First-principles data

AlAg [P-6m2], 1 + 1 superlattice / DFT (r2SCAN) / Debye temperature from elastic wave velocities: 313.8 K
niobium tungsten carbide (Nb2W2C3) [No. 12] / PET-MAD-S 1.6 (machine-learned potential) / Debye temperature from elastic wave velocities: 473.1 K
HfZrIr3Ni3 [Pmm2], 1 + 1 superlattice / MACE-MPA-0 (machine-learned potential) / Debye temperature from elastic wave velocities: 381.2 K
NbVReMoB4 [No. 8], 1:1 superlattice / PET-OMAD-S (machine-learned potential) / Debye temperature from elastic wave velocities: 646.2 K
Nb4Se3S3 [No. 6], 1:1 superlattice / PET-MAD-S 1.6 (machine-learned potential) / Debye temperature from elastic wave velocities: 315.7 K
In2Se2TeS [No. 8], 1:1 superlattice / PET-MAD-S 1.6 (machine-learned potential) / Debye temperature from elastic wave velocities: 169.7 K
copper silver indium telluride (CuAgIn2Te4) [No. 6], 1:1 superlattice / PET-OMat-S (machine-learned potential) / Debye temperature from elastic wave velocities: 158.1 K
intermetallic Fe3Pd2Pt2Ni [No. 107], 1:1 superlattice / EAM (force field) / Debye temperature from elastic wave velocities: 291.3 K
lanthanum aluminum telluride (LaAlTe2) [No. 6] / DFT (r2SCAN) / Debye temperature from elastic wave velocities: 252.0 K
iron cobalt aluminum silicide (Fe2Co2Al3Si) [No. 99], 2:2 superlattice / MACE-MPA-0 (machine-learned potential) / Debye temperature from elastic wave velocities: 635.9 K
CsRbMgCdSb2 [No. 6], 2:2 superlattice / hybrid DFT (HSE06) / Debye temperature from elastic wave velocities: 159.7 K
intermetallic Ti2CrWMn2 [No. 99], 1:1 superlattice / hybrid DFT (HSE06) / Debye temperature from elastic wave velocities: 518.5 K
scandium indium nitride (ScInN2) [No. 31], 2:2 superlattice / DFT (r2SCAN) / Debye temperature from elastic wave velocities: 417.6 K
barium lanthanum copper selenide (BaLaCuSe3) [No. 11] / PET-MAD-S 1.6 (machine-learned potential) / Debye temperature from elastic wave velocities: 219.0 K
InGa2AsPSb [Pmn21], 2 + 2 superlattice / PET-MAD-S 1.6 (machine-learned potential) / Debye temperature from elastic wave velocities: 281.3 K
Ni3Au [C2/m] / EAM (force field) / Debye temperature from elastic wave velocities: 271.8 K